DFT results

Calculations on Cd1 Ni1 Pt2 (space group C2/m) with PBE yield a cell volume per atom of 15.5 Å³/atom.
With LDA, we obtain for K1 La1 O6 Ti2(100) surface (space group I-42m) (film thickness 5.5 Å) an IP of 5.33 eV.
With revPBE, we obtain for Mg2 S3 Se1 Zn2(11-20) surface (space group P3m1) (film thickness 9.8 Å) (remark: doubtful: it includes the strain energy of another functional's geometry) a surface energy σ of 0.35 J/m2.
With vdW-DF-cx, we obtain for the (11-20) surface of Ga4AlP5 (space group R3m) (3.8 Å film) a conduction band minimum below the vacuum level of 3.62 eV.